Computed values

Cu2O(100) with 5.6×10¹⁴ cm⁻² bridging OH (copper native oxide model), reaction O-H* + MoF6 → O-MoF5* + HF, surface cell area 1.43 nm², p = 10 Pa | transition-state theory on optB88-vdW//r2SCAN+rVV10 (remark: r2SCAN+rVV10 missed its lab check on sticking probabilities; a spin crossing wasn't calculated) | lg(k_rev/s⁻¹), T = 250 °C 1.7 | log10 of the probability of reaction per gas-surface collision at 250 °C 0.0